Simulation summary

[HSE] (1 0 0) tetragonal BaGaAlSe4 surface (P4/nbm), top layer 2 Se, then BaGaAl, from the bulk band edges: electron affinity = 3.65 eV
[HSE] (10-10) rhombohedral YAg3Te3 surface (R-3), top layer a half layer of YAg3Te3, then YAg3Te3, from the bulk band edges: electron affinity = 3.28 eV
[r²SCAN+U+rVV10] (1 1 0) monoclinic CrF4 surface (C2/c), top layer F, then F, F, F, F and F, from the bulk band edges: electron affinity = 8.07 eV
[r²SCAN+rVV10] AgCu3In4Te8 (P1), (-211) surface, ending in 2 Te over AgCu3In4Te4, from the bulk band edges: electron affinity = 4.40 eV
[HSE] (1 0 0) monoclinic AgVOF4 surface (P21/c), top layer F, then AgO, from the bulk band edges: electron affinity = 4.70 eV
[HSE] (11-20) rhombohedral AgBS2 surface (R3c), top layer Ag, then AgS, from the bulk band edges: electron affinity = 2.65 eV
[HSE] (1 0 0) tetragonal ordered Ba0.25Sr0.75TiO3 surface (P4/mmm), top layer BaSr3O4, then Ti4O8, from the bulk band edges: electron affinity = 0.93 eV
[r²SCAN] Nd3TaO7 (C2221), (110) surface, ending in O over 2 O, from the bulk band edges (remark: 4f levels left out): electron affinity = 2.05 eV
[HSE] (01-12) rhombohedral Ba4HfO6 surface (R-3c), top layer a half layer of Ba, then O, from the bulk band edges: electron affinity = -1.40 eV
[r²SCAN] monoclinic CsVO2(SeO3) (P21), (1 0 0) surface plane, top layer O, then O and Se, from the bulk band edges: electron affinity = 3.58 eV
[HSE] perovskite YTiO3 (Pnma), (001) surface, ending in 2 O over O, from the bulk band edges: electron affinity = 0.96 eV
[HSE] (21-30) trigonal ordered Mg0.125Zn0.875O surface (P3m1), top layer Zn2O2, then Zn2O2 and Zn2O2, from the bulk band edges: electron affinity = 4.28 eV
[r²SCAN+U] double perovskite Ba2NiMoO6 (Fm-3m), (110) surface, ending in 2 O over Ba2NiMoO2, from the bulk band edges: electron affinity = 3.54 eV
[r²SCAN+rVV10] (1 0 1) tetragonal ordered CuGa0.5Al0.5Te2 surface (I-4), top layer Cu, then Te, Cu, Te and Ga, from the bulk band edges: electron affinity = 3.84 eV
[HSE] (0 1 0) monoclinic Bi2NiMnO6 surface (P21/c), top layer O, then O and Bi, from the bulk band edges: electron affinity = 4.19 eV
[r²SCAN+rVV10] (2 0 1) stibnite Sb2S3 surface (Pnma), top layer S, then 2 Sb, from the bulk band edges: electron affinity = 4.12 eV
[HSE] Co(C4H6N8)(N3)2 (P-1), (001) surface, ending in N over H, from the bulk band edges: electron affinity = 3.06 eV
[HSE] BaIn2Se4 (Fddd), (011) surface, ending in 4 Se over In, from the bulk band edges: electron affinity = 3.75 eV
[HSE] (10-11) trigonal Ba2H3I surface (P-3m1), top layer a half layer of H, then H and Ba2I, from the bulk band edges: electron affinity = 1.38 eV
[HSE] (1 0 1) chalcopyrite ZnGeSb2 surface, top layer a half layer of Sb, then Zn, Sb and Ge, from the bulk band edges: electron affinity = 3.70 eV
[r²SCAN+rVV10] (0 0 1) orthorhombic Cs2ReO3Cl3 surface (Pnma), top layer CsOCl2, then Cs, from the bulk band edges: electron affinity = 3.50 eV
[r²SCAN] (2 0 -1) monoclinic MoMn2P12 surface (C2/c), top layer P, then P, P and P, from the bulk band edges: electron affinity = 5.24 eV
[r²SCAN] (1 1 0) chalcopyrite CaGeN2 surface, top layer N, then CaGe, from the bulk band edges: electron affinity = 1.19 eV
[HSE] (01-12) rhombohedral Cu2NiMn3O8 surface (R-3m), top layer a half layer of Cu, then 2 O, from the bulk band edges: electron affinity = 4.37 eV